Calculated properties

At the PBEsol level, randomly placed Ti vacancies in TiSi [Pnma] (3.1 per 100 lattice sites, or 6% of the Ti sites) shows a g(EF), electronic density of states per atom at the Fermi level of 0.48 states/(eV atom).

At the harmonic transition-state theory on rev-vdW-DF2 level, the elementary step SiH₃OC(CH₃)(CHC(CH₃)(O))* → SiH₂OC(CH₃)(CHC(CH₃)(O))* + H* over the Ru(0001) slab (remark: this method missed its lab check on barriers; it probably has a faster way to split; no saddle, as the path falls straight to the products; a reactant or product has no intact minimum) shows a log10 of the reverse rate constant in s⁻¹ at 300 °C, per site at unit coverages of 12.4.

According to LAK on r2SCAN geometries, an O atom (bonded to 1 In and 4 Zn; to 1 In and 3 Zn without the defect; 3.31 Å from the defect) at an O vacancy holding one H (charge -1; as H on metal; the missing O was bonded to 1 In and 2 Zn; nearest metals Zn at 1.9 Å, Zn at 2.2 Å, In at 2.4 Å, In at 2.8 Å and Zn at 3.1 Å) in amorphous indium gallium zinc oxide with an atomic ratio of In:Ga:Zn = 2:1:3 (remark: such values missed their lab check; a learned potential made the glass; it may ionize in a larger cell; metals trap two of the electrons, and in HSE06 such forms are almost never as stable as charge +1) has a nuclear quadrupole coupling constant C_Q of ¹⁷O of -1.85 MHz.

At the ωB97M-V//ωB97X-D3(BJ) level, gaseous MoOCl (name: chlorooxomolybdenum) (remark: a ground state's spin is unsure) shows a change in anion energy upon geometry optimization from the neutral structure of -0.04 eV.